At the r²SCAN with HSE06 band edges level, interstitial O in Li2O (Fm-3m) shows a charge-state transition level (+/0) referenced to the VBM of 0.89 eV, a charge-state transition level (+/0) under the CBM of 5.77 eV, a charge-state transition level (0/-) referenced to the VBM of 3.38 eV, a charge-state transition level (0/-) under the CBM of 3.28 eV, a charge-state transition level (-/2-) referenced to the VBM of 3.82 eV and a charge-state transition level (-/2-) under the CBM of 2.84 eV.
At the r²SCAN level, a Ga–Be defect pair (GaSi–BeSi) in 4H-SiC shows a charge-state transition level (0/-) referenced to the VBM of 0.17 eV, a charge-state transition level (-/2-) referenced to the VBM of 0.71 eV and a charge-state transition level (2-/3-) referenced to the VBM of 1.43 eV.
According to HSE06, O-site N (NO) in PoO$_2$ (Fm-3m) has a charge-state transition level (3+/2+) referenced to the VBM of 1.14 eV and a charge-state transition level (3+/2+) under the CBM of 1.45 eV.
At the DD-RSH-CAM level, a missing P atom (VP) in ordered BeSiAs$_{1.5}$P$_{0.5}$ (C2) shows a charge-state transition level (+/0) referenced to the VBM of 0.96 eV, a charge-state transition level (+/0) under the CBM of 0.69 eV, a charge-state transition level (0/-) referenced to the VBM of 1.50 eV and a charge-state transition level (0/-) under the CBM of 0.15 eV.
According to r²SCAN+rVV10 with HSE06 band edges, a missing Al atom (VAl) in ordered In$_{0.875}$Al$_{0.125}$As (F-43m) (remark: further charges may be stable) has a charge-state transition level (+/3-) referenced to the VBM of 0.52 eV and a charge-state transition level (+/3-) under the CBM of 0.18 eV.
According to r²SCAN with HSE06 band edges, a Pd-on-Bi antisite (PdBi) in Bi$_2$PdZrO$_6$ (C2) has a charge-state transition level (-/2-) referenced to the VBM of 1.01 eV, a charge-state transition level (-/2-) under the CBM of 1.61 eV, a charge-state transition level (2-/3-) referenced to the VBM of 2.09 eV and a charge-state transition level (2-/3-) under the CBM of 0.53 eV.
According to HSE06, a missing Al atom (VAl) in Sr$_2$GaAlSe$_5$ (Cmc2$_1$) (remark: further charges may be stable) has a charge-state transition level (3+/+) referenced to the VBM of 0.07 eV, a charge-state transition level (3+/+) under the CBM of 2.20 eV, a charge-state transition level (+/-) referenced to the VBM of 1.03 eV, a charge-state transition level (+/-) under the CBM of 1.24 eV, a charge-state transition level (-/2-) referenced to the VBM of 1.17 eV and a charge-state transition level (-/2-) under the CBM of 1.10 eV.
At the r²SCAN+rVV10 with HSE06 band edges level, a missing Se atom (VSe) in ordered Mg$_{0.5}$Zn$_{0.5}$Se (Pna2$_1$) (Wyckoff position 4a (0.09, 0.13, 0.38)) shows a charge-state transition level (2+/0) referenced to the VBM of 1.63 eV, a charge-state transition level (2+/0) under the CBM of 1.50 eV, a charge-state transition level (0/-) referenced to the VBM of 2.95 eV, a charge-state transition level (0/-) under the CBM of 0.18 eV, a charge-state transition level (-/2-) referenced to the VBM of 3.04 eV and a charge-state transition level (-/2-) under the CBM of 0.08 eV.
According to HSE06, Nd substituting for Cu in ordered CuAlSe0.5S1.5 (C2) (remark: 4f levels left out) has a charge-state transition level (-/2-) referenced to the VBM of 2.79 eV and a charge-state transition level (-/2-) under the CBM of 0.06 eV.
According to r²SCAN, a Ta–Si defect pair (TaHf–SiHf) in ferroelectric orthorhombic HfO$_2$ (remark: some electrons of Si_Hf–Ta_Hf(-4) may be the host's own; the host may rearrange around Si_Hf–Ta_Hf(-4)) has a charge-state transition level (2-/4-) referenced to the VBM of 4.62 eV.
According to r²SCAN+rVV10 with HSE06 band edges, a missing Ga atom (VGa) in Ca$_5$Ga$_2$Sb$_6$ (Pbam) has a charge-state transition level (+/0) referenced to the VBM of 0.36 eV and a charge-state transition level (+/0) under the CBM of 0.01 eV.
According to HSE06, P on N's site in spinel Sn3N4 (Fd-3m) (remark: further charges may be stable) has a charge-state transition level (4+/0) referenced to the VBM of 1.02 eV and a charge-state transition level (4+/0) under the CBM of 0.61 eV.